Crystal & System & Functional & Remark & Result \\
\hline
acid dissociation [Cu(C$_4$H$_4$O$_6$)(H$_2$O)$_3$] ⇌ [Cu(C$_4$H$_3$O$_6$)(H$_2$O)$_3$]⁻ + H⁺ in water & ligand, in any protonation state: L-tartrate & PBE0-D3(BJ)/SMD//B3LYP-D4 with 12 explicit outer waters & the same calculation in ωB97M-V/SMD missed its lab check; the method's mean absolute error on like measurements is 2.2 log units & pKa at 25 °C 5.3 \\
bare TiN(100) slab & reaction MoF6 → MoF6* (between the inhibitors) at a full inhibitor layer of ethanol (bound by EtOH → C2H5O* + ½ H2; 6.7 per nm²), slab cell with a surface area of 1.78 nm² & r²SCAN+rVV10 & not checked against measurements; its electronic state is in doubt; the adsorbed precursor is ionized, so this holds only at about one per cell; the top may be a constrained point on the way into the layer & activation barrier (from the adsorbed state) 0.89 eV \\